When a defect pair of an Al atom occupying a Zr lattice site and a N atom occupying an O lattice site in m-ZrO2 (charge +3, spin 1/2, on the O site with 3 Zr at a mean 2.09 Å, about C1 symmetry, nucleus: Zr with 6 O at 2.01 to 2.28 Å and 1 N at 2.86 Å, 2.86 Å from the atom with the most spin) is calculated with HSE06 (remark: the isotropic part lacks core polarization), the ⁹¹Zr dipolar hyperfine term T (A∥ = a_iso + 2T) is -1.93 MHz.